Calculated properties

1. Ta6CrAlC4 [P-6m2], neutral Al-on-Ta antisite (site 1 of 3), 48-atom cell, from the pure elements: PET-OMat-S (machine-learned potential) defect formation energy 2.00 eV
2. FeCd6 [Cmcm, orthorhombic]: DFT (PBEsol) density of states within about 0.4 eV of the Fermi level 0.599 states/eV per atom, spin polarisation near the Fermi level -49.45 %, largest spin moment on one atom 2.224 μB
3. Hf4ZnN2 [P21/m], neutral Hf-on-Zn antisite, 28-atom cell, from the pure elements: DFT (r2SCAN) defect formation energy 3.16 eV
4. (010) La4AuBr5 surface [C2/m, monoclinic], film 4.1 angstroms in thickness: vdW-DF2 (remark: doubtful) work function 2.67 eV
5. La2Pd3AgP4 [P-4m2, tetragonal], As_P (site 3 of 3), 25% As doping: hybrid DFT (HSE06) density of states within about 0.4 eV of the Fermi level 0.263 states/eV per atom
6. Sc4As3Te [Cmmm], Mo substituting for Sc (next to 5 As and 1 Te), 1 in 16: MACE-MPA-0 (machine-learned potential) substitution energy 3.72 eV
7. Ca2AgCu4Ga3 [C222, orthorhombic], Al_Ga (5-fold site), 1-in-9 replacement: DFT (LDA) density of states within about 0.4 eV of the Fermi level 0.438 states/eV per atom
8. Ag3Cu [P-6m2, hexagonal], Pt_Cu, 1-in-9 replacement: DFT (r2SCAN) density of states within about 0.4 eV of the Fermi level 0.274 states/eV per atom
9. Nb4Mo2Si3Ge [Amm2, orthorhombic]: DFT (PBEsol) volume 15.3 Å³/atom
10. (100) TaCo2Ni surface [I-4m2, tetragonal], film 3.6 angstroms in thickness: vdW-DF-cx (remark: doubtful) work function 4.00 eV
11. (11-20) Na4AgI5 surface [R-3m, rhombohedral], film 6.7 angstroms in thickness: DFT (r2SCAN) electron affinity 2.35 eV
12. Li4SeO5 [C2/c], (001) surface, 11.6 Å film: DFT (r2SCAN) theoretical band gap 3.44 eV
13. Ni2Al9 [P2_1/c, monoclinic], neutral V_Ni, Al-rich case, periodic cell with 44 atoms: DFT (r2SCAN) defect formation energy 0.71 eV
14. Be2HgZnS4 [Cm]: DFT (r2SCAN) volume 18.3 Å³/atom
15. (100) PrRu2P2 surface [I4/mmm, tetragonal], film 8.1 angstroms in thickness: BEEF-vdW work function 4.19 eV
16. MgBePbGeP4 [I-4]: SG4 volume 21.0 Å³/atom